Task: estimate the rev-vdW-DF2 result for the reaction Ti(N(CH3)2)2Cl2* → Ti(N(CH3)2)2Cl* + Cl* on Al-terminated γ-TiAl(110) precovered with 3.7 N(CH3)2 per nm² (1.37 nm² cell) (remark: the program warned about an electronic state; the layer rearranges into a higher form than its reference, and a lower one may exist).
Answer: length of the breaking Ti-Cl bond in the transition state 3.18 Å, imaginary frequency of the transition state (magnitude, rigid slab) 37 cm⁻¹, q_Bader(ads) at the TS -1.28 e and zero-point energy correction to the forward activation energy 0.07 eV